| Compound | Case | Theory | Remark | Cu-N separation at the saddle point for the dissociating bond [Å] | Magnitude of the imaginary vibrational wavenumber at the saddle point, slab kept rigid [cm-1] | Q$_{ads}$^TS (Bader, net) [e] | Zero-point energy correction to the forward activation energy [eV] |
|---|---|---|---|---|---|---|---|
| reaction Cu(iPr-amd)* → Cu* + iPr-amd* on Al-terminated θ-CuAl2(001) precovered with 6.6 CH3 per nm² | 1.83 nm² cell, iPr-amd: N,N'-diisopropylacetamidinate | rev-vdW-DF2 | the surface itself rearranges; the layer rearranges into a higher form than its reference, and a lower one may exist | 2.86 | 62 | -1.46 | -0.05 |